Computed values

formula & space group & functional & shear modulus G [GPa] & modulus of elasticity [GPa] \\
\hline
ordered ZnIn0.5Al0.5AsS & #4 & r2SCAN & 35 & 89 \\
LiCuGaAlS4 & #82 & r2SCAN+rVV10 & 31 & 81 \\